- Ba4BiAsO (I4mm): r²SCAN+rVV10 bulk-to-shear modulus ratio 1.87, speed of sound (longitudinal) 3.34 km s⁻¹, transverse wave speed cT 1.86 km s⁻¹, average acoustic velocity 2.08 km s⁻¹, TD 189 K, minimum lattice thermal conductivity κ_min 0.37 W m-1 K-1
- La2TcO5 (I4/m): r2SCAN magnetic moment 0.00 μ_B/atom
- CsCaTaS4 (P21/m): r²SCAN+rVV10 energy spacing of the two uppermost valence bands 0.06 eV
- LiPbRu2O8 (C2/m): r2SCAN ρ × λ (worst axis) 181 ×10⁻¹⁶ Ω m², spin polarisation of the current 100 %
- ScPd6Ga (Cmmm): r2SCAN 400–700 nm absorption cross section per volume of a sphere in water in the small-particle limit 12 μm²/μm³, 700–1350 nm absorption cross section per volume of a sphere in water in the small-particle limit 4.3 μm²/μm³
- Ba2RhSbO6 (Fm-3m): r2SCAN lightness (L*) 52, a* (CIELAB colour) -3, CIELAB b* -3, metric chroma C*ab 4
- Sr3ZnCoO6 (C2/c): r²SCAN+U mean Bader basin volume V_Bader of Sr 15.7 Å³, mean Bader basin volume V_Bader of Zn 10.4 Å³, mean Bader basin volume V_Bader of Co 6.7 Å³, mean Bader basin volume V_Bader of O 12.9 Å³
- BaLaRh4 (F-43m): r2SCAN unscreened Drude plasma energy 4.04 eV, lowest volume plasmon energy Ep 9.11 eV, LSPR quality factor −ε′/ε″ (λ = 633 nm) 0.54, total solar absorptance of an opaque surface 39 %, visible light transmission (VLT) through a 10 nm film 26 %, average interband dielectric loss factor ε″ over the 800–2500 nm band 45